First-principles data

Within r²SCAN, a (100) slab of Y₂ScInN₄ (Pmm2, No. 25) (11.9 Å film) is found to have an E_vac − E_CBM of 2.1 eV.
Within LDA, the point defect Se_Te in a sheet of WTe₂ (4.17% Se) is found to have an E_vac − E_CBM of 3.9 eV.
Within r2SCAN+SOC, an ultrathin sheet of Zr₄S₅SeTe₂ (Pm, No. 6) (2 layers) (remark: doubtful) is found to have an E_vac − E_CBM of 5.2 eV.
Within r²SCAN, the (100) surface of FrNa2AsS4 (I-42m) (10.8 Å film) is found to have an E_vac − E_CBM of 3.3 eV.
Within HSE, the (010) surface of OsTe2 (Pnnm) (12.8 Å film) is found to have an E_vac − E_CBM of 4.8 eV.
Within GGA-PBEsol, an ultrathin sheet of LaPtI is found to have an E_vac − E_CBM of 3.9 eV.
Within LDA, an ultrathin sheet of VSe₂H is found to have an E_vac − E_CBM of 4.6 eV.
Within GGA-PBEsol, the (010) surface of In4AlP2As3 (Cm) (6.3 Å film) is found to have an E_vac − E_CBM of 4.7 eV.